Simulation summary

Q: What does r²SCAN give for orthorhombic CO₂Sc₃ [Immm]?
A: The unscreened plasma energy of free electrons is 4.85 eV, the least unscreened plasma energy over polarisations is 4.64 eV, the lowest plasmon is 1.84 eV, the width of clear window above plasmon is 0.37 eV, the sunlight absorbed by an opaque piece is 48 % and the daylight through a 10 nm film is 76 %.

Task: estimate the r2SCAN+rVV10 result for monoclinic Ac₄B₄Br₅ [C2/m].
Answer: absorption of a small sphere in water (400 to 700 nm) 12 μm²/μm³ and absorption of a small sphere in water (700 to 1350 nm) 10 μm²/μm³